Calculated properties

r²SCAN with half a core hole gives an O atom (neighbours Ga at 1.80 Å (which has 4 O), Zn at 1.86 Å (4 O), Zn at 1.94 Å (4 O); 2.52 Å from the defect) at an O vacancy (charge +2; the missing O was bonded to 1 In, 1 Ga and 1 Zn; nearest metals In at 1.7 Å, Zn at 2.1 Å, Zn at 3.0 Å, Ga at 3.1 Å and Ga at 3.4 Å) in amorphous InGaZnO4 (remark: such values missed their lab check; a learned potential made the glass; includes a lasting rearrangement of the glass) a shift of the onset of the O K-edge absorption (relative to the same atom without the defect) of 0.09 eV and a shift of the centroid of the O K-edge absorption (relative to the same atom without the defect) of 0.07 eV.